## a-InGaZnO4, O atom (bonded to 2 Ga and 1 Zn; 3.87 Å from the defect) at interstitial H (charge -1; as H on metal; nearest metals Zn at 1.7 Å, Zn at 1.7 Å, Ga at 2.8 Å, Zn at 3.4 Å and Ga at 3.5 Å)
r²SCAN results
remark: such values missed their lab check; a learned potential made the glass; usually not the lowest form at this charge; includes a lasting rearrangement of the glass
electric quadrupole coupling constant C_Q of the O-17 nucleus: 5.13 MHz
electric field gradient asymmetry parameter: 0.12